Calculated properties

r²SCAN gives cementite-type trinickel carbide a bare plasma frequency ωpl of 3.17 eV, a square root of the mean-square Fermi velocity of 2.49 ×10⁵ m/s, a bulk resistivity × electron mean free path of 13.0 ×10⁻¹⁶ Ω m², an ωp,min of 2.63 eV, a Drude plasma energy (maximum over directions) of 3.52 eV and a ρλ along the most favorable axis of 11.1 ×10⁻¹⁶ Ω m². r²SCAN gives Ba5Ca4 (I4/mmm, no. 139) a bare plasma frequency ωpl of 1.71 eV, a square root of the mean-square Fermi velocity of 2.62 ×10⁵ m/s, a bulk resistivity × electron mean free path of 47.8 ×10⁻¹⁶ Ω m², an ωp,min of 1.34 eV, a Drude plasma energy (maximum over directions) of 2.28 eV and a ρλ along the most favorable axis of 27.6 ×10⁻¹⁶ Ω m². r²SCAN predicts that Ti4AuC2Bi (P-6m2, no. 187) has a bare plasma frequency ωpl of 3.41 eV, a square root of the mean-square Fermi velocity of 3.28 ×10⁵ m/s, a bulk resistivity × electron mean free path of 15.4 ×10⁻¹⁶ Ω m², an ωp,min of 2.85 eV, a Drude plasma energy (maximum over directions) of 3.65 eV and a ρλ along the most favorable axis of 13.8 ×10⁻¹⁶ Ω m². r²SCAN predicts that Sr2Ag5Zn5 (Pmmm, no. 47) has a bare plasma frequency ωpl of 6.09 eV, a square root of the mean-square Fermi velocity of 8.60 ×10⁵ m/s, a bulk resistivity × electron mean free path of 12.3 ×10⁻¹⁶ Ω m², an ωp,min of 5.14 eV, a Drude plasma energy (maximum over directions) of 7.06 eV and a ρλ along the most favorable axis of 9.85 ×10⁻¹⁶ Ω m². r²SCAN gives quaternary Heusler MnCoNiSn a bare plasma frequency ωpl of 5.82 eV, a square root of the mean-square Fermi velocity of 8.90 ×10⁵ m/s, a bulk resistivity × electron mean free path of 15.0 ×10⁻¹⁶ Ω m² and a spin polarisation of the current of 99 %. r²SCAN predicts that Pd2MnAl (P4/mmm, no. 123) has a bare plasma frequency ωpl of 3.89 eV, a square root of the mean-square Fermi velocity of 5.99 ×10⁵ m/s, a bulk resistivity × electron mean free path of 20.7 ×10⁻¹⁶ Ω m², an ωp,min of 2.93 eV, a Drude plasma energy (maximum over directions) of 4.29 eV and a ρλ along the most favorable axis of 17.2 ×10⁻¹⁶ Ω m². r²SCAN predicts that WMn4Ru (F-43m, no. 216) has a bare plasma frequency ωpl of 2.53 eV, a square root of the mean-square Fermi velocity of 1.92 ×10⁵ m/s and a bulk resistivity × electron mean free path of 16.3 ×10⁻¹⁶ Ω m². r²SCAN gives V3Co3Ga2 (Pn-3m, no. 224) a bare plasma frequency ωpl of 2.87 eV, a square root of the mean-square Fermi velocity of 2.69 ×10⁵ m/s, a bulk resistivity × electron mean free path of 17.6 ×10⁻¹⁶ Ω m² and a spin polarisation of the current of 34 %. r²SCAN gives Y4Cu2Ga5 (P2/m, no. 10) a bare plasma frequency ωpl of 4.16 eV, a square root of the mean-square Fermi velocity of 4.60 ×10⁵ m/s, a bulk resistivity × electron mean free path of 13.9 ×10⁻¹⁶ Ω m², an ωp,min of 3.07 eV, a Drude plasma energy (maximum over directions) of 5.26 eV and a ρλ along the most favorable axis of 9.16 ×10⁻¹⁶ Ω m². r²SCAN predicts that PrRh2Sn4 (Pnma, no. 62) has a bare plasma frequency ωpl of 2.81 eV, a square root of the mean-square Fermi velocity of 4.53 ×10⁵ m/s, a bulk resistivity × electron mean free path of 31.1 ×10⁻¹⁶ Ω m², an ωp,min of 1.44 eV, a Drude plasma energy (maximum over directions) of 4.10 eV and a ρλ along the most favorable axis of 15.7 ×10⁻¹⁶ Ω m². r²SCAN predicts that La12Co6Ni (Im-3, no. 204) has a bare plasma frequency ωpl of 1.99 eV, a square root of the mean-square Fermi velocity of 2.11 ×10⁵ m/s, a bulk resistivity × electron mean free path of 28.7 ×10⁻¹⁶ Ω m² and a spin polarisation of the current of 7 %. r²SCAN gives BaInGa3 (I4mm, no. 107) a bare plasma frequency ωpl of 4.84 eV, a square root of the mean-square Fermi velocity of 8.39 ×10⁵ m/s, a bulk resistivity × electron mean free path of 18.8 ×10⁻¹⁶ Ω m², an ωp,min of 3.64 eV, a Drude plasma energy (maximum over directions) of 5.35 eV and a ρλ along the most favorable axis of 15.6 ×10⁻¹⁶ Ω m². r²SCAN gives La3Cu4In2 (C2/m, no. 12) a bare plasma frequency ωpl of 2.99 eV, a square root of the mean-square Fermi velocity of 3.45 ×10⁵ m/s, a bulk resistivity × electron mean free path of 20.8 ×10⁻¹⁶ Ω m², an ωp,min of 2.41 eV, a Drude plasma energy (maximum over directions) of 3.66 eV and a ρλ along the most favorable axis of 14.9 ×10⁻¹⁶ Ω m². r²SCAN predicts that Ba2AgAu6Sn (C2/m, no. 12) has a bare plasma frequency ωpl of 3.04 eV, a square root of the mean-square Fermi velocity of 5.24 ×10⁵ m/s, a bulk resistivity × electron mean free path of 29.9 ×10⁻¹⁶ Ω m², an ωp,min of 2.04 eV, a Drude plasma energy (maximum over directions) of 3.63 eV and a ρλ along the most favorable axis of 22.1 ×10⁻¹⁶ Ω m². r²SCAN+U gives CaNiO3 (R-3c, no. 167) a bare plasma frequency ωpl of 1.09 eV, a square root of the mean-square Fermi velocity of 1.31 ×10⁵ m/s, a bulk resistivity × electron mean free path of 61.3 ×10⁻¹⁶ Ω m², an ωp,min of 1.01 eV, a Drude plasma energy (maximum over directions) of 1.23 eV and a ρλ along the most favorable axis of 51.7 ×10⁻¹⁶ Ω m². r²SCAN gives PdPt2 (I4/mmm, no. 139) a bare plasma frequency ωpl of 7.54 eV, a square root of the mean-square Fermi velocity of 4.58 ×10⁵ m/s, a bulk resistivity × electron mean free path of 4.80 ×10⁻¹⁶ Ω m², an ωp,min of 7.41 eV, a Drude plasma energy (maximum over directions) of 7.61 eV and a ρλ along the most favorable axis of 4.71 ×10⁻¹⁶ Ω m².